Computed values

Task: estimate the r2SCAN result for an interstitial H atom near the interface of a GeO2 layer on Ge(001) (4.2 Å into the Ge from interface 1, bonded to 2 Ge at charge +1, bonded to 1 Ge at charge -1) (remark: one site in one model; its rebonding leaves an atom further out short of a bond; the same calculation in HSE06 missed its lab check).
Answer: E_t − E_v (+1/-1), Ge 0.19 eV